rhombohedral BiK2CsF6 (R3, #146), at 6 GPa by evGW@r2SCAN -> calculated electronic band gap 8.74 eV
tetragonal Na3H2At (I4/mmm, #139) by hybrid DFT (HSE06) -> calculated electronic band gap 4.22 eV